DFT results

3C-SiC (space group F-43m), Hf on C's site, charge +2, Hf relaxed off the site, like an interstitial beside a vacancy by PBEsol (partly with r2SCAN force constants) + T-matrix (remark: not checked against measurements; the defect's scattering is probably a little low; a charged defect's resonance can depend on the cell's size; from a small supercell, whose images affect the defect strongly) → lowest resonant phonon-scattering frequency (sharp or broad, from the scattering phase shifts) 3.6 THz
polar o-Hf0.5Zr0.5O2 co-doped on the cation sublattice with Sc (9.38%) and V (9.38%), fully relaxed, one Hf13Zr13Sc3V3O64 SQS, uniform shift-across (SA) switching path through Pbcm, O passing through the cation planes by DFT-PBEsol (remark: not checked against measurements) → switching barrier 114.2 meV per formula unit, energy of the reversed state relative to the start, with the dopants left in place 3.7 meV per formula unit, spontaneous polarization (half the charge switched along c) 76.3 μC/cm²
initially bare rutile SnO2(110), after replacing 0.8 O per nm² by S, periodic surface cell, 1.29 nm² in area by rev-vdW-DF2//r2SCAN+rVV10 (remark: sensitive to the slab's thickness) → shift of the vacuum level from the unmodified surface (against the potential deep in the slab) -0.01 eV
amorphous gallium zinc oxide (Ga:Zn = 5:1 in atomic ratio) with interstitial oxygen, site whose relaxed q = 0 state is a peroxy group, bonds in Å: first O to Ga 1.98 and Zn 2.02, second O to Ga 1.89 and Zn 2.06 by DFT (r2SCAN) (remark: a learned potential made the glass; not checked against measurements, and a related check on crystals missed; one site in one model; includes a lasting rearrangement of the glass) → transition level above valence band (0/-2) 0.86 eV
CH3C(C)O adsorbed on the Pt(111) surface by RPBE//rev-vdW-DF2 (remark: the same calculation in rev-vdW-DF2 missed its lab check) → formation energy (against CH4(g), H2O(g) and H2(g)) 4.04 eV
Co_Ni substitutional defect at the Σ7 (321)[-111] symmetric tilt GB in NiAl (CsCl type), solute at the Ni site with the most free volume, 1 atom per 0.92 nm² by DFT (r2SCAN) (remark: not checked against measurements) → segregation energy from a substitutional site in bulk NiAl (negative if bound) 0.07 eV
amorphous In-Ga-Zn oxide (In:Ga:Zn = 10:1:1), In atom (bonded to 5 O and 1 H; to 5 O without the defect; 2.13 Å from the defect) at an O vacancy holding one H (charge -1; as H on metal; the missing O was bonded to 3 In and 1 Ga; nearest metals In at 1.8 Å, Ga at 1.9 Å, In at 2.4 Å, In at 2.8 Å and In at 3.4 Å) by DFT (r2SCAN) (remark: not checked against measurements; a learned potential made the glass; it may ionize in a larger cell; metals trap two of the electrons, and in HSE06 such forms are almost never as stable as charge +1; without the cell's charged background, about 0.2 eV higher per unit of positive charge; with the core hole its sign may differ) → initial-state In 1s binding-energy shift (relative to its element's mean in the defect-free film) 0.37 eV, initial-state In 1s binding-energy shift (relative to the same atom without the defect) -0.03 eV
aqueous cleavage of the Si-O bond of Si-OH at a corner of the cube Si8O12, whose other corners bear H (a cluster model of SiO2) by water, associative route in pure H₂O, 3 explicit waters in addition to the reactants by ωB97M-V/SMD//B3LYP-D4 (remark: this method missed its lab check) → gas-phase electronic part of the Gibbs energy barrier at 25 °C 66.6 kJ/mol, continuum solvation part of the Gibbs energy barrier at 25 °C -30.9 kJ/mol, zero-point part of the Gibbs energy barrier at 25 °C 9.8 kJ/mol, thermal enthalpy part of the Gibbs energy barrier at 25 °C -4.6 kJ/mol, entropic (-TΔS) part of the Gibbs energy barrier at 25 °C 56.7 kJ/mol